PtRhMg₂ (Fm3̄m) was studied in r2SCAN, where its real part ε_1 of the complex permittivity for 633 nm light equals -11 and its optical dielectric constant (imaginary part, 633 nm) equals 18. UHo₃K₃S₈ (R3̄m) was studied in HSE06 (remark: 4f levels left out), where its calculated minimum direct band gap equals 2.78 eV. Al₉MgSc₂ (P4/mmm) was studied in r2SCAN, where its imaginary dielectric function ε_2 (interband only) at 3 eV equals 19 and its imaginary dielectric function ε_2 (interband only) at 5 eV equals 6.0. GaFe₃ (I4/mmm) was studied in r2SCAN, where its imaginary dielectric function ε_2 (interband only) at 3 eV equals 16 and its imaginary dielectric function ε_2 (interband only) at 5 eV equals 6.3. CuSe2Br (P21/c) was studied in r²SCAN+rVV10, where its mean Bader effective charge Q_B of Cu equals 0.51 e, its mean Bader effective charge Q_B of Se equals 0.01 e and its mean Bader effective charge Q_B of Br equals -0.54 e. Ca₃SiO (Pnma) was studied in r²SCAN shifted to the HSE06 gap, where its a-axis refractive index at 589 nm equals 3.29, its index of refraction for b-polarized light (589 nm) equals 3.31 and its refractive index at 589 nm for light polarized along c equals 3.32. Within r2SCAN, TaNb2AlB8 (P6/mmm) is found to have a plasma energy of 5.75 eV, a root-mean-square Fermi velocity of 6.84 ×10⁵ m/s, a bulk resistivity × electron mean free path of 10.9 ×10⁻¹⁶ Ω m², a smallest principal plasma frequency of 4.63 eV, a maximum plasma frequency of 6.24 eV and a resistivity–mean free path product along the best axis of 9.18 ×10⁻¹⁶ Ω m². SnCdAg₂Te₄ (I4̄2m) was studied in r²SCAN with spin–orbit coupling, where its r2SCAN gap with SOC equals 0.00 eV. AgNaC₂ (P4/mmm) was studied in r2SCAN, where its volume per atom equals 18.4 Å^3/atom. Zr₄NiS₈ (C2/m) was studied in r2SCAN, where its n(Ni 3d) per atom summed over filled states equals 8.7, its Ni 3d-band center vs. E_F (occupied states) equals -2.06 eV, its n(Zr 4d) per atom summed over filled states equals 2.7, its n(S 3p) per atom summed over filled states equals 4.6 and its S 3p-band center vs. E_F (occupied states) equals -3.96 eV. Ti₄HfS₈ (R3̄m) was studied in r2SCAN, where its N(E_F) including spin-orbit coupling equals 0.52 per eV per atom and its cohesion energy calculated with SO coupling equals 5.34 eV atom⁻¹. Within r²SCAN+rVV10, C₁₂H₁₂N₄O₃ (P1̄) is found to have a m_e* (DOS) of 3.1 m0, an effective density of states in the conduction band at room temperature of 1.3e+20 cm^-3, a gap to the next-higher conduction band of 0.32 eV, a m_h* of 4.0 m0, a density-of-states mass m_d* for holes of 6.0 m0 and a valence-band effective DOS at room temperature of 3.6e+20 cm^-3.